GGA-PBEsol run on Ga1 P5 Sr6 (space group #193) finished: conduction-band effective mass = 0.32 m0
GGA-PBE run on Hf1 O6 Sn1 Zn2 (space group #146), +1.6% biaxial strain in the (10-10) plane finished: conduction-band effective mass = 0.29 m0
r2SCAN+D4 run on Cl4 In1 Na1 (space group #156) finished: conduction-band effective mass = 0.40 m0
r²SCAN run on B2 Cl1 La1 O4 (space group #2), at 12 GPa finished: conduction-band effective mass = 1.81 m0
vdW-DF run on Br1 Cs2 I5 Ti1 (space group #107) (remark: doubtful) finished: conduction-band effective mass = 1.58 m0
LDA run on B1 In1 N2 (space group #115) finished: conduction-band effective mass = 0.19 m0
GLLB-SC run on Rb2S3 (space group Cmc21), +1% biaxial strain in the (100) plane finished: conduction-band effective mass = 0.75 m0
GGA-PBE run on ordered Sn0.5Ge0.25Si0.25O2 (space group #47), +2% biaxial strain in the (100) plane finished: conduction-band effective mass = 0.19 m0
GGA-PBEsol run on Al1 In1 O6 Zn3 (space group #160), -1% biaxial strain in the (0001) plane finished: conduction-band effective mass = 0.24 m0
LDA run on ordered Mg0.75Zn0.25O (space group #221) finished: conduction-band effective mass = 0.27 m0
GGA-PBEsol run on ordered Al0.5Ga0.5P0.5As0.25Sb0.25 (space group #8), -1.5% biaxial strain in the (100) plane, other dimensions held (remark: doubtful) finished: conduction-band effective mass = 0.29 m0
r2SCAN+rVV10 run on α-WSnO4 finished: conduction-band effective mass = 2.87 m0